{"compound": "ZnSiCS", "space_group": "R3m", "method": "r2SCAN+D3(BJ)", "remark": "doubtful: it includes the strain energy of another functional's geometry", "formation energy [eV per atom]": 0.2}
{"compound": "W2MoN3", "space_group": "P3m1", "method": "r2SCAN", "formation energy [eV per atom]": -0.2}